First-principles data

1. W₄Sb₂Se₁₁ (space group #1), element: Sb: r2SCAN meta-GGA mean screening shift of Sb 3d5/2 0.76 eV